Calculated properties

Q: What does harmonic transition-state theory on RPBE//rev-vdW-DF2 give for the reaction Rh(EtCp)(cod)* → Rh(cod)* + (EtCp)* on Rh(100) (cod: 1,5-cyclooctadiene) (remark: only an estimate, as no saddle converged)?
A: The log10 of the backward rate constant in s⁻¹ (300 °C, per site at unit coverages) is -12.4 and the log10 of the reaction probability per collision from the gas (300 °C) is -12.0.

Task: estimate the HSE06 hybrid DFT result for wurtzite ZnO with Sn on 2.08% of the cation sites and compensating vacancies on 2.08% of the cation sites (stress-free, one quasi-random Zn46SnO48 cell) (remark: this method missed its lab check).
Answer: theoretical band gap (counting any defect levels) 2.13 eV

Q: What does PBE0-D3(BJ)/SMD//B3LYP-D4 give for NH4⁺-assisted cleavage by F⁻ of the Ge–Si bond in a GeH(SiH3)2-SiH3 cluster representing SiGe in water (with 3 extra waters treated explicitly, 1 mol L⁻¹ preassembled etchant, direct pathway involving no adduct) (remark: this method missed its lab check; ωB97M-V's barriers for Ge and SiGe are far above those from measured etch rates)?
A: The Gibbs energy barrier at 25 °C (largest rise from the reactants or any minimum reached first) is 182.7 kJ/mol and the log10 of the Eyring rate per bond in s⁻¹ (25 °C, 1 mol/L of preassociated etchant) is -19.2.

Q: What does LAK on r2SCAN geometries give for a Zn atom (bonded to 4 O; 3.97 Å from the defect) at interstitial H (charge -1; as a hydroxyl; nearest metals Zn at 2.4 Å, Zn at 2.4 Å, Zn at 2.7 Å, Zn at 2.8 Å and Zn at 2.9 Å) in amorphous In-Zn oxide (In:Zn = 1:3) (remark: such values missed their lab check; a learned potential made the glass; it may ionize in a larger cell; metals trap two of the electrons, and in HSE06 such forms are almost never as stable as charge +1; includes a lasting rearrangement of the glass)?
A: The quadrupole coupling C_Q of ⁶⁷Zn is 19.6 MHz.

Q: What does PBEsol ΔSCF on HSE06 geometries give for a Hf atom (bonded to 6 O at 2.02 to 2.41 Å; 2.2 Å from the defect's centre; 3.6 Å into the amorphous HfO2 from the interface) at an O vacancy (charge 0; 5.1 Å into the amorphous HfO2 from the interface) in a stack of all-amorphous HfO2-on-Al2O3 stack (remark: atoms' shifts narrowly missed their lab check; one small model of the interface; the frozen core made Hf's shifts 21% too large in test molecules)?
A: The core-level Hf 4f binding-energy shift (relative to the same atom without the defect) is -0.35 eV, the initial-state part of the Hf 4f shift (relative to the same atom without the defect) is -0.02 eV and the final-state (screening) part of the Hf 4f shift (relative to the same atom without the defect) is -0.33 eV.

Task: estimate the r2SCAN molecular dynamics result for the O recoil in hafnium oxide (HfO2) (192-atom monoclinic baddeleyite cell at 0 K, a < b < c setting, β = 99°, one event with 42.8 eV transferred to an atom bound to 4 Hf, knocked approximately 3° away from [100] and 61° away from a bonded neighbour, with the O atom 2.8 Å ahead lying 1.1 Å off the initial line of flight).
Answer: kinetic energy of the struck atom (at 314.52 fs) 0.02 eV and kinetic energy of the struck atom (at 468.27 fs) 0.09 eV

Task: estimate the rev-vdW-DF2//r2SCAN+rVV10 result for the reaction NH3(g) → N(surface) + 3/2 H2(g) on restructured form of adsorbate-free C54-TiSi2(001) after adsorbing 5.1 N per nm² (1.57 nm^2 surface supercell) (remark: not checked against measurements; a rebuilt layer, which a real surface needn't reach).
Answer: mean reaction energy (from zero up to this coverage) -0.70 eV

Task: estimate the HSE06 hybrid DFT result for N replacing O paired with Sr replacing Zr (NO–SrZr) in monoclinic zirconia (P21/c, No. 14) (lowest-energy configuration for each charge state) (remark: the supercell may bias an open shell's anisotropy; not checked against measurements).
Answer: change in formation energy at a hydrostatic volume change of -1.5% (charge +2, Fermi level at the valence band top) 291 meV, change in formation energy at a hydrostatic volume change of +1.5% (charge +2, Fermi level at the valence band top) -307 meV, change in formation energy at -2% biaxial strain in the (001) plane (charge +2, Fermi level at the valence band top) 169 meV, change in formation energy at +2% biaxial strain in the (001) plane (charge +2, Fermi level at the valence band top) -364 meV, change in formation energy at -1% strain under uniaxial stress along [100] (charge +2, Fermi level at the valence band top) 61 meV and change in formation energy at +1% strain under uniaxial stress along [100] (charge +2, Fermi level at the valence band top) -72 meV

Q: What does optB88-vdW//rev-vdW-DF2 give for the reaction Cu(hfac)(cod)* → Cu(cyclo[CCH2CH2CHCHCH2CH2CH])(hfac)* + H* on Al/Cu-terminated θ-CuAl2(101) (cod: 1,5-cyclooctadiene, hfac: hexafluoroacetylacetonate) (remark: this method puts whole depositions too far uphill)?
A: The reaction energy (each species adsorbed separately) is 0.11 eV.

Q: What does HISS give for Ge replacing Si paired with H in an interstitial position (Ge_{Si}–H_{i}) in low quartz (silica) (M_tot = 1 μ_B at q = 0, M_tot = 0 μ_B at q = -1) (remark: it has rearranged away from the named sites; one charge is never the lowest (negative U); such values missed their lab check)?
A: The relaxation energy (charge 0, from the geometry of charge -1) is 1.70 eV, the Huang Rhys factor (charge 0, from the geometry of charge -1) is 46, the effective phonon energy (charge 0, along the 0/-1 configuration coordinate) is 32 meV, the relaxation energy (charge -1, from the geometry of charge 0) is 1.99 eV, the Huang Rhys factor (charge -1, from the geometry of charge 0) is 52 and the effective phonon energy (charge -1, along the 0/-1 configuration coordinate) is 34 meV.

Q: What does r2SCAN meta-GGA give for F replacing O paired with Sc replacing Hf (FO–ScHf) in HZO (HfZrO4) (Pc, No. 7) (polar orthorhombic phase, alternating Hf/Zr (001) layers, charge state 0, O site coordinated by 2 Hf (2.04–2.13 Å) and 1 Zr (2.17 Å)) (remark: such values missed their lab check, which had only other elements; the frozen core may make Hf's shifts 10 to 20% too large)?
A: The initial-state Hf 4f binding-energy shift from the perfect crystal (one atom 3.1 Å from the defect's centre) is 0.17 eV.

Q: What does r2SCAN on r2SCAN+rVV10 geometries give for one H2O molecule in TiO2 (amorphous) (at one cell's bottleneck, in a ring of 7 Ti and 7 O atoms, centred 1.6 Å from the nearest atom of the undisturbed glass, closest contact H to O 1.48 Å) (remark: not checked against measurements; a learned potential made the glass; bonds of the glass change; for the intact gas, which may also react with the glass; a lower path may be missing)?
A: The barrier to permeation (highest point of the easiest path through the glass, relative to the free gas) is 1.81 eV and the barrier to diffusion (highest point of the easiest path through the glass, relative to the lowest site) is 2.24 eV.

Q: What does r2SCAN-D4//ωB97X-D3(BJ) give for the insertion reaction WBr5 + GeH2 → W(GeH2Br)Br4 in the gas phase (remark: the same calculation in ωB97M-V missed its lab check on transition metals' reaction enthalpies; strong spin-orbit coupling is left out; the bond is only partly broken in the product)?
A: The reaction enthalpy at 298 K is -201.6 kJ/mol.

Q: What does optB86b-vdW on r2SCAN geometries give for dissolved Sc in Ta2N (P-31m) (rich limits set by the pure elements or spontaneous vacancies, ignoring other compounds) (remark: the same calculation in r2SCAN missed its lab check)?
A: The equilibrium activation energy of diffusion by Ta vacancies, from its most stable site (Ta-rich) is 6.31 eV and the equilibrium activation energy of diffusion by Ta vacancies, from its most stable site (N-rich) is 4.76 eV.

Q: What does PBEsol on r2SCAN+rVV10 geometries give for a polar Pca2_1 Hf0.5Zr0.5O2(001) slab between the Ti faces of two TiN(111) electrodes shorted together (8 cation planes thick, ordered alloy, rock-salt TiN strained to fit the film, abrupt single-domain model, polarization counted from cubic fluorite, with Ta in place of all the outermost cations and 1/2 O added for each outermost cation at its top interface, polarized toward the top interface) (remark: not checked against measurements; the reference film became distorted at an interface)?
A: The shift of the top interface's electron barrier from the stoichiometric interface's is 0.66 eV.

Q: What does r2SCAN meta-GGA give for BN (P63mc) (wurtzite structure, in tension along [0001], other stresses relaxed)?
A: The volume change (at 1% tensile strain) is 0.9 %, the volume change (at 2.5% tensile strain) is 2.2 %, the volume change (at 5% tensile strain) is 4.5 %, the volume change (at 7.5% tensile strain) is 6.7 %, the volume change (at 8.8% tensile strain) is 7.8 % and the volume change (at 10% tensile strain) is 8.9 %.

Task: estimate the r2SCAN meta-GGA result for heavily doped ZnSe (F-43m) with 3.12% substitution of Se by I ([I] = 6.9×10²⁰ cm⁻³) (periodic dopants in charge state q = 0, undoped lattice parameters from r2SCAN) (remark: not checked against measurements).
Answer: change from spin-orbit coupling in the Fermi level's depth in the band (undoped host with as many electrons in rigid bands) 0.002 eV

Q: What does r2SCAN molecular dynamics give for the recoil ejection of W from the surface of initially clean W(110) with 21.2 H atoms added per nm² (one trajectory following a 10.82 eV push of W directly away from the surface along its normal, 10 W-W and 4 W-H bonds holding it, 1.21 Å beneath the uppermost atom, 0.85 nm² cell at 0 K)?
A: The gain in potential energy (at 16.19 fs) is 1.32 eV, the gain in potential energy (at 33.79 fs) is 3.09 eV, the gain in potential energy (at 51.39 fs) is 4.47 eV, the gain in potential energy (at 73.39 fs) is 6.05 eV, the gain in potential energy (at 99.79 fs) is 7.81 eV and the gain in potential energy (at 137.19 fs) is 9.53 eV.

Q: What does RPBE on rescaled r2SCAN geometries give for P bound to the N vacancy in cubic zirconium nitride (ZrN) (Fm-3m, No. 225) (phosphorus with 6 Zr in its first coordination shell) (remark: not checked against measurements)?
A: The binding energy of interstitial P to the vacancy (positive if they attract, without zero-point energy) is 5.39 eV and the binding energy of interstitial P to the vacancy (positive if they attract, with zero-point energy from r2SCAN) is 5.39 eV.

Task: estimate the LAK on r2SCAN geometries result for an In atom (bonded to 6 O; 3.55 Å from the defect) at interstitial H (charge -1; as H on metal; nearest metals Zn at 1.6 Å, In at 1.9 Å, Ga at 3.4 Å, Zn at 3.5 Å and Zn at 3.5 Å) in amorphous In-Ga-Zn oxide (In:Ga:Zn = 2:1:2) (remark: such values missed their lab check, which had only other elements; a learned potential made the glass; usually not the lowest form at this charge).
Answer: quadrupole coupling C_Q of ¹¹⁵In -293 MHz

Task: estimate the HSE06 on r2SCAN geometries result for an O atom (bonded to 1 In, 1 Ga and 2 Zn; 3.16 Å from the defect) at an O vacancy holding one H (charge +1; as H on metal; the missing O was bonded to 2 In and 1 Ga; nearest metals In at 2.1 Å, In at 2.3 Å, Ga at 2.7 Å, Zn at 3.0 Å and Ga at 3.2 Å) in a-In–Ga–Zn–O with cation ratio In:Ga:Zn = 2:1:3 (remark: such values missed their lab check; a learned potential made the glass; includes a lasting rearrangement of the glass; the sign means little, as η is near 1).
Answer: quadrupole coupling C_Q of ¹⁷O 2.81 MHz

Task: estimate the G0W0@ωB97X-D3(BJ)//ωB97X-D3(BJ) result for gaseous IrF6 (name: iridium hexafluoride) (remark: not checked against measurements).
Answer: binding energy of occupied level 13 (counted from the highest, with levels of like energy grouped) 38.3 eV

Task: estimate the ωB97X-D3(BJ) result for the gas-phase protolysis MoO2(acac)2 + (CH3)3CNH2 → MoO2((CH3)3CNH)(acac) + Hacac (Hacac: acetylacetone (enol), acac: acetylacetonate).
Answer: activation entropy at 298 K and 1 bar (from separated reactants, singlet path) -200.0 J/(mol K) and zero-point contribution to the activation enthalpy (from separated reactants, singlet path) 0.6 kJ/mol

Task: estimate the r2SCAN+rVV10 on r2SCAN geometries result for an Fe atom inserted into amorphous Al2O3 (E_F = E_g/2 above the VBM) (remark: not checked against measurements; a learned potential made the glass).
Answer: most stable charge state 2 e

Q: What does binary-encounter-Bethe (BEB) theory on G0W0 levels//ωB97X-D3(BJ) give for gaseous ZrH3 (name: zirconium trihydride) (remark: not checked against measurements)?
A: The electron-impact ionization rate coefficient (Maxwellian electrons, kT = 2 eV) is 5.6e-16 m³/s, the electron-impact ionization rate coefficient (Maxwellian electrons, kT = 3 eV) is 3.5e-15 m³/s, the electron-impact ionization rate coefficient (Maxwellian electrons, kT = 5 eV) is 1.8e-14 m³/s and the electron-impact ionization rate coefficient (Maxwellian electrons, kT = 10 eV) is 7e-14 m³/s.

Q: What does HSE06 on r2SCAN geometries give for an H atom (neighbours Ga at 1.55 Å (which has 3 O); nearest O at 2.30 and 2.65 Å) at an O vacancy holding two H (charge 0; as two H on metals; the missing O was bonded to 3 Ga; nearest metals Ga at 1.7 Å, Ga at 2.1 Å, Ga at 2.9 Å, Ga at 3.2 Å and Ga at 3.5 Å) in amorphous Ga2O3 (remark: such values missed their lab check, which had only other elements; a learned potential made the glass)?
A: The quadrupole coupling C_Q of ²H is 0.075 MHz and the field-gradient asymmetry η is 0.13.

Q: What does r2SCAN meta-GGA give for substitutional Ti paired with a Ta vacancy (TiTa–VTa) in body-centered cubic tantalum (lowest-energy state along the hop path) (remark: a rival form or path lies close; the same calculation in PBEsol missed its lab check)?
A: The relaxation volume is -8.9 Å³.

Task: estimate the G0W0@r2SCAN + r2SCAN+rVV10 relaxation energies result for Nb replacing As (NbAs) in monoclinic arsenic triselenide (As2Se3) (C2/m, No. 12) (4i lattice site, nearest-neighbour shell of 6 Se atoms, mean separation 2.68 Å) (remark: less sure for a partly filled d or f shell; a charge may not be stable; not converged with the cell's size; not checked against measurements).
Answer: transition level above valence band (+2/+1) 0.72 eV, transition level above valence band (0/-1) 0.88 eV and transition level above valence band (-1/-2) 0.82 eV

Q: What does r2SCAN meta-GGA give for yttrium-doped In2O3 (Ia-3) containing 4.8×10²⁰ cm⁻³ of substitutional Y_In (1.56% of that sublattice) (ordered neutral dopants, site CN = 6 (O neighbors), undoped-host lattice (r2SCAN), site sym. 2, w/o SOC) (remark: the same calculation in HSE06 missed its lab check; another form is close in energy, and other methods may prefer it)?
A: The theoretical change in the band gap on doping (between the host-like band edges) is 0.057 eV.

Task: estimate the r2SCAN+rVV10 result for charge-compensated Gd/Ge co-doped polar orthorhombic Hf0.5Zr0.5O2 (Pca2_1) with Gd on 6.25% and Ge on 3.12% of cation sites and vacancies on 1.56% of O sites (zero external stress, one Zr15Hf14Gd2GeO63 SQS supercell, one domain, index 1 for the long axis and 3 for the polar axis, pointing along P relative to fluorite) (remark: not checked against measurements).
Answer: piezoelectric constant e31 -1.21 C/m², piezoelectric constant e32 -1.39 C/m², piezoelectric constant e15 0.00 C/m² and piezoelectric constant e24 0.74 C/m²

Q: What does r2SCAN on HSE06 geometries give for Ag replacing Si (AgSi) in 3C-silicon carbide (F-43m, No. 216) (3C polytype, charge 0, spin 3/2, about Td symmetry, nucleus: C with 3 Si at 1.85 Å and 1 Ag at 2.14 Å, 2.14 Å from the atom with the most spin, mean of 4 alike)?
A: The net spin on the atom (in its Voronoi cell) is 0.429 electrons.

Q: What does harmonic transition-state theory on optB88-vdW//rev-vdW-DF2 give for SiBrCl* → SiCl* + Br* on the Si-terminated Mo5Si3(110) surface (remark: the same calculation in rev-vdW-DF2 missed its lab check on barriers)?
A: The log10 of the forward rate constant in s⁻¹ (200 °C) is 6.4, the log10 of the forward rate constant in s⁻¹ (300 °C) is 7.5, the log10 of the forward rate constant in s⁻¹ (400 °C) is 8.2 and the log10 of the backward rate constant in s⁻¹ (300 °C, per site at unit coverages) is 3.7.